DFT results

| Compound | Space group | System | Method | Remark | Result |
|---|---|---|---|---|---|
| a-InGaZnO4 model prepared by cooling at 270 K/ps | - | In atom (neighbours O at 2.04, 2.05, 2.06 and 2.11 Å; nearest metal Zn at 3.11 Å; 4.25 Å from the defect) at an O vacancy (charge +1; the missing O was bonded to 2 In and 1 Ga; nearest metals Ga at 1.3 Å, In at 2.3 Å, In at 3.0 Å, Zn at 3.1 Å and Zn at 3.6 Å) | r2SCAN meta-GGA | a learned potential made the glass; it may ionize in a larger cell; this form is never the stable one in HSE06 | net s spin on the atom (in its PAW sphere) 0.005 electrons; net p spin on the atom (in its PAW sphere) 0.001 electrons; net d spin on the atom (in its PAW sphere) 0.000 electrons |
| Si(100)-(2×1), with one NH2 and one H on each dimer, and every NH2 on the same side of the row | - | recoil ejection of SiH from the surface, kick along the outward normal to the group SiH as a whole, which has 3 Si-Si bonds to the surface and whose Si lies 2.28 Å below the highest atom, 1.18 nm² cell at 0 K, one trajectory after a recoil of 9.659 eV | r²SCAN molecular dynamics | - | gain in potential energy (at 6.85 fs) 1.09 eV; gain in potential energy (at 14.22 fs) 3.29 eV; gain in potential energy (at 22.77 fs) 5.42 eV; gain in potential energy (at 33.27 fs) 6.37 eV; gain in potential energy (at 46.27 fs) 6.75 eV; gain in potential energy (at 62.04 fs) 6.82 eV |
| 1,3-dimethylimidazol-2-ylidene adsorbed on amorphous HfO2 with 6.7 OH per nm² | - | coverage 0.84 per nm², intact | r²SCAN+rVV10 | one small patch, and a learned potential made the glass | shortest bond from adsorbate C to surface Hf 2.48 Å |
| H2O adsorbed on Si-terminated IrSi(011) (axes b < a < c) | - | - | rev-vdW-DF2 | - | zero-point energy change on adsorption 0.08 eV; net Bader charge on the adsorbate -0.04 e; work function change on adsorption (one adsorbate per 1.57 nm²) -0.37 eV; highest harmonic wavenumber of the adsorbate 3491 cm-1 |
| tmeda adsorbed on Si-terminated CoSi2(111) precovered with 16.1 Si per nm² | - | 1.12 nm² cell, tmeda: tetramethylethylenediamine | rev-vdW-DF2 | - | net Bader charge on the adsorbate -0.07 e; work function change on adsorption -2.20 eV; highest harmonic wavenumber of the adsorbate 3030 cm-1 |
| the aqueous cleavage of the Si-O bond of Si(OH)2-O in the ring Si(OH)2O(SiH2O)3 (a cluster model of SiO2) by water (helped by H3PO4) | - | 3 further explicit waters, etchant at 1 mol/L, an alternative to the lowest path found, associative path | r²SCAN-D4/SMD//B3LYP-D4 | this method missed its lab check | Gibbs energy barrier at 25 °C (largest rise from the reactants or any minimum reached first) 84.4 kJ/mol |
| 4H-SiC | P63mc | Ti on Si's site next to interstitial C, 4H polytype, charge 0, Cs symmetry, local vibrational mode: the highest of 3, mainly a stretch of C-C | r2SCAN meta-GGA | - | share of the mode's kinetic energy (on the defect's C) 0.57; share of the mode's kinetic energy (on a C 1.34 Å from the defect's C) 0.41; angle of the motion from the c axis (for the defect's C) 82 degrees |
| compacted SiO2 glass | - | one Ar atom, at one cell's bottleneck, in a ring of 9 Si and 9 O atoms, centred 1.99 Å from the nearest atom of the undisturbed glass, closest contact Ar to O 2.54 Å | r²SCAN+rVV10 | the glass is a bond-switching model | length of the hop over the barrier 8.5 Å; largest net move of an atom of the glass in the hop over the barrier 0.7 Å; barrier of that single hop from its shallower side (at coarser settings) 0.94 eV; barrier of that single hop from its deeper side (at coarser settings) 2.12 eV |